Simulation summary

crystal & space group & system & method & remark & result \\
\hline
gaseous TiMe4 & - & - & PBE0-D3(BJ) & - & Ti-C internuclear separation (center-ligand) 2.063 Å; q_IAO of the central Ti 1.45 e; q(Ti) of the central atom from Bader analysis 1.96 e \\
c-Si & - & substitutional gold, q = +1, S = 1, approx. Cs point group & PBEsol on HSE06 geometries & the ground state is unsure & total spin population on the Au atoms 0.28 electrons; total spin population on the Si atoms 1.72 electrons \\
initially bare HfO₂(-111) (monoclinic phase), 6.9 O/nm² exchanged, 2 F in for every O out & - & reaction O(surface) + 2 HF(g) → 2 F(surface) + H2O(g), cell area 1.31 nm² & rev-vdW-DF2//r²SCAN+rVV10 & not checked against measurements & mean reaction energy between zero coverage and this coverage -1.64 eV; mean energy of reaction for raising the coverage from 5.3 per nm² to this value -1.20 eV \\
a-InGaZnO₄ obtained at a quenching rate of 3 K ps⁻¹ & - & Ga atom (bonded to 5 O; 2.29 Å from the defect) at an O vacancy holding one H (charge +1; as H on metal; the missing O was bonded to 2 Ga and 2 Zn; nearest metals Zn at 1.6 Å, Zn at 2.2 Å, Ga at 2.3 Å, Ga at 2.6 Å and Ga at 3.5 Å) & DFT (r2SCAN) & not checked against measurements; a learned potential made the glass; without the cell's charged background, about 0.2 eV higher per unit of positive charge; with the core hole its sign may differ & Ga 1s XPS binding energy shift (initial-state approximation) referenced to the mean of all Ga sites in the defect-free film -0.01 eV; Ga 1s BE shift (initial state only, same atom, defective minus pristine) 0.06 eV \\
isolated Cu adatom at an Ge-alloyed B-type step edge on Cu(111) (Ge in alternate edge sites) & - & - & transition-state theory on r²SCAN+rVV10 & this method missed its lab check on barriers; the added element's arrangement is assumed & step-edge diffusion hop rate per path along the lower side of the step at 25 °C 150000 s⁻¹; step-edge diffusion hop rate per path along the lower side of the step at 100 °C 4.3e+06 s⁻¹; step-edge diffusion hop rate per path along the lower side of the step at 250 °C 1.9e+08 s⁻¹; step-edge diffusion hop rate per path along the lower side of the step at 400 °C 1.6e+09 s⁻¹ \\
pair of neutral Pd and Xe atoms in vacuum & - & lowest state identified, negative values mean the xenon end is negative & scalar-relativistic r²SCAN & - & dipole moment function μ(R) at R = 1.4 Å -1.60 D; dipole moment function μ(R) at R = 1.5 Å -1.77 D; dipole moment function μ(R) at R = 1.6 Å -1.77 D; dipole moment function μ(R) at R = 1.8 Å -1.45 D; dipole moment function μ(R) at R = 2 Å -0.95 D; dipole moment function μ(R) at R = 2.2 Å -0.45 D \\
C & Fd-3m & interstitial H next to interstitial H, charge 0, C3v symmetry, atom: the defect's H with the longer distance to its nearest C, with 2 C as neighbours & DFT (r2SCAN) & - & Einstein frequency along the stiffest axis (all other atoms fixed) 3694 1/cm; middle principal Einstein frequency of the atom with the rest of the lattice held fixed 1035 1/cm; lowest principal Einstein frequency of the atom with the rest of the lattice held fixed 1028 1/cm \\
gas-phase dissociative electron attachment e⁻ + Ir(hfac)(C2H4) → Ir(C2H4) + hfac⁻ & - & hfac: hexafluoroacetylacetonato & ωB97M-V//ωB97X-D3(BJ) & not checked against measurements & thermodynamic threshold energy at 0 K -0.09 eV \\
gas-phase dissociation HfMe3⁻ → HfMe2 + CH3⁻ & - & - & ωB97M-V//ωB97X-D3(BJ) & not checked against measurements; the spin-orbit correction may lower a closed shell slightly too much & dissociation energy D_0 3.42 eV \\
originally clean (10-10) surface of β-Si₃N₄ after replacement of 2 N with 3 O per site at a site density of 4.5 nm⁻² & - & cell area 1.32 nm² & r²SCAN+rVV10 & a rebuilt layer, which a real surface needn't reach; the slab may be too thin & average Bader partial charge on added O with 2-fold Si coordination and at least one bonded Si more than 0.6 Å above it -1.70 e; average distance between added O and its bonded Si neighbors (2 in all, at least one more than 0.6 Å above it) 1.619 Å \\
wurtzite GaN with Ca on 6.25% of the cation sites and compensating vacancies on 2.08% of the N sites & - & fully relaxed, single Ga₄₅Ca₃N₄₇ SQS & r²SCAN+rVV10 & - & cell volume normalised by the number of cation sites 23.31 Å^3; lattice parameter ratio c/a 1.620; mean wurtzite internal parameter u 0.3799 \\
H₂* on F-precovered Mo(110), 7.1 F nm⁻² & - & A = 1.12 nm² & r²SCAN+rVV10//rev-vdW-DF2 & the same calculation in rev-vdW-DF2 missed its lab check on clean surfaces; the layer rearranges into a higher form than its reference, and a lower one may exist; it may split as it lands & change in E_ads with respect to the pristine surface (positive = less strongly bound) 0.26 eV \\